First-principles data

ordered Na0.5Li1.5O(111) (No. 206) by r2SCAN meta-GGA -> E_surf 0.55 J m⁻²
Ti4Al3Si5(211) (No. 38) by r2SCAN meta-GGA -> E_surf 1.72 J m⁻²
Ca2MgTeSe2 (Immm), (010) surface by r2SCAN+rVV10 -> E_surf 0.62 J m⁻²
CaTaAsO6 (Pna21), (010) surface by r2SCAN meta-GGA -> E_surf 1.13 J m⁻²